Simulation summary

| Compound | Symmetry | Case | Theory | Remark | Result |
|---|---|---|---|---|---|
| amorphous InGaZnO4 of low density (5.53 g/cm³) | - | O atom (bonded to 1 In and 2 Ga at 1.85 to 2.18 Å), defect-free, quenched sample 4 | r2SCAN with semicore states | such values missed their lab check; a learned potential made the glass | C_Q (e²qQ/h) of ¹⁷O 5.16 MHz |
| alpha-quartz SiO2 | P3221 | B on Si's site next to interstitial Cu, charge 0, C1 symmetry, atom: the defect's B, with 4 O and 1 Cu as neighbours | r2SCAN meta-GGA | - | Einstein wavenumber ν̃_E in the stiffest direction with the remaining atoms held fixed 958 1/cm; single-atom vibrational frequency along the axis of intermediate stiffness with all other atoms frozen 832 1/cm; lowest vibrational wavenumber from the single-atom partial Hessian (all other atoms frozen) 690 1/cm |
| Ge(NH2)⁺ formation from gaseous GeCl(NH2)⁺ by neutral loss of Cl | - | - | ωB97M-V//ωB97X-D3(BJ) | not checked against measurements | fragmentation energy at 0 K 1.44 eV |
| free-standing (-111) slab of monoclinic (P21/c) Hf0.5Zr0.5O2 with 5 cation layers | - | Hf and Zr in alternate planes, with 2 H2O taken up on each face per 44 Å² cell | r2SCAN+rVV10 | not checked against measurements; sensitive to the arrangement of H | ⟨q_Bader⟩ of cations in cation layer 1 (numbered from the higher-E_vac side) 2.66 e; ⟨q_Bader⟩ of cations in cation layer 2 (numbered from the higher-E_vac side) 2.67 e; ⟨q_Bader⟩ of cations in cation layer 3 (numbered from the higher-E_vac side) 2.67 e; ⟨q_Bader⟩ of cations in cation layer 4 (numbered from the higher-E_vac side) 2.67 e; ⟨q_Bader⟩ of cations in cation layer 5 (numbered from the higher-E_vac side) 2.66 e |
| Ru (0001), bare | - | reaction [C4H10O3P]H* + Hf(NEtMe)4 → [C4H10O3P]Hf(NEtMe)3* + HNEtMe (Hf(NEtMe)4 = tetrakis(ethylmethylamido)hafnium) at a full inhibitor layer of butylphosphonic acid (bound by BuPO3H2 → PC4H10O3* + ½ H2; 5.7 per nm²), 1.57 nm² cell | r2SCAN+rVV10 | not checked against measurements; a lower path may exist; from a constrained structure, not a true saddle; the reference layer relaxed to a lower form | ΔE‡ relative to the separated reactants 6.23 eV; energy barrier with respect to the adsorbed state 6.90 eV |
| gas-phase dissociative ionization e⁻ + styrene → C8H7 (SMILES [CH]=Cc1ccccc1) + H⁺ + 2 e⁻ | - | - | B2GP-PLYP-D3(BJ)//ωB97X-D3(BJ) | this method's mean absolute error is over its lab check's limit | minimum energy thermochemically required for the reaction at 0 K 18.29 eV |
| (Be, Ti)-codoped w-GaN with Be on 4.17% and Ti on 4.17% of cation sites | - | stress-free, one quasi-random Ga44Be2Ti2N48 cell | HSE06 hybrid DFT | this method missed its lab check | calculated E_gap (counting any defect levels) 3.4 eV |
| 3C-silicon carbide | F-43m | Pt substitutional on Si, with the pure elements as reservoirs | r2SCAN with HSE06 band edges | not checked against measurements | formation energy with the Fermi level at midgap 4.96 eV; preferred defect charge q with the electron chemical potential at mid-gap 1 e |